First-principles data

| Compound | Case | Functional | Remark | (+5/+4) charge transition level above the VBM of orthorhombic Hf<sub>0.5</sub>Zr<sub>0.5</sub>O<sub>2</sub> [eV] | (+3/+2) charge transition level above the VBM of orthorhombic Hf<sub>0.5</sub>Zr<sub>0.5</sub>O<sub>2</sub> [eV] | (+2/+1) charge transition level above the VBM of orthorhombic Hf<sub>0.5</sub>Zr<sub>0.5</sub>O<sub>2</sub> [eV] |
|---|---|---|---|---|---|---|
| O vacancy with 2 N in place of 2 O beside it near the interface of orthorhombic Hf0.5Zr0.5O2(100) on amorphous SiO2 | 0.7 Å deep in the o-phase Hf<sub>0.5</sub>Zr<sub>0.5</sub>O<sub>2</sub>, relative to interface 1 | TASK | one site in one model; a metastable level in HSE06; involves a charge at which two N have bonded as N2 or its anion; the defect moves or rebonds away from this site; includes a wider rearrangement of the stack; the same calculation in HSE06 missed its lab check | 1.15 | 2.90 | 3.83 |